- AlCu42Ni8Pa14 [#174]: r²SCAN net moment 0.0 μB per atom
- Rh2Te3 [#148]: r²SCAN net moment 0.0 μB per atom
- Ca3Mg2AgPb3 [P-6m2]: r²SCAN net moment 0.0 μB per atom
- HBO2 [P212121]: r²SCAN+rVV10 net moment 0.0 μB per atom
- sodium aluminium sulfate [#81]: r²SCAN net moment 0.0 μB per atom
- TlSbS2 [P-1]: r²SCAN net moment 0.0 μB per atom
- TlRb3F6 [#14]: r²SCAN net moment 0.0 μB per atom
- Ti8CO4 [#115]: r²SCAN+rVV10 net moment 0.0 μB per atom
- lanthana [#194]: r²SCAN net moment 0.0 μB per atom
- ZnIrFe2 [#123]: r²SCAN net moment 0.0 μB per atom
- KRbI2Br4 [#10]: r²SCAN+rVV10 net moment 0.0 μB per atom
- WNb2 [#67]: r²SCAN net moment 0.0 μB per atom
- K2CsAs6P5 [#1]: r²SCAN net moment 0.0 μB per atom
- Ni7Ga8 [Pm-3m]: r²SCAN net moment 0.0 μB per atom
- TcYGeSi [#63]: r²SCAN (remark: the magnetic order is undecided) net moment 0.1 μB per atom
- PbCl2-type barium fluoride: r²SCAN+rVV10 net moment 0.0 μB per atom
- HfMgTl2Se4 [#15]: r²SCAN+rVV10 net moment 0.0 μB per atom
- AlMg2LiNa4F12 [#2]: r²SCAN net moment 0.0 μB per atom
- SnZn4KAs2 [#166]: r²SCAN net moment 0.0 μB per atom
- WTaKO6 [#8]: r²SCAN net moment 0.0 μB per atom
- rubidium dimolybdate [#40]: r²SCAN+rVV10 net moment 0.0 μB per atom
- Bi2Sb2Br3Cl [Pm]: r²SCAN+D4 net moment 0.0 μB per atom
- CuTeSCl [#14]: r²SCAN+rVV10 net moment 0.0 μB per atom
- Ag2TeBr6 [#148]: r²SCAN+D4 net moment 0.0 μB per atom
- monoclinic hafnium(IV) fluoride: r²SCAN net moment 0.0 μB per atom
- Al3BaSi [#107]: r²SCAN net moment 0.0 μB per atom
- NaKTe [#62]: r²SCAN net moment 0.0 μB per atom
- HfInF7 [#63]: r²SCAN net moment 0.0 μB per atom
- AuYAs2 [#129]: r²SCAN+rVV10 net moment 0.0 μB per atom
- LaPd2As2 [I4/mmm]: r²SCAN net moment 0.0 μB per atom
- PbSnS2 [Pmn21]: vdW-DF-cx net moment 0.0 μB per atom
- CaHgPb6 [Fm-3m]: r²SCAN net moment 0.0 μB per atom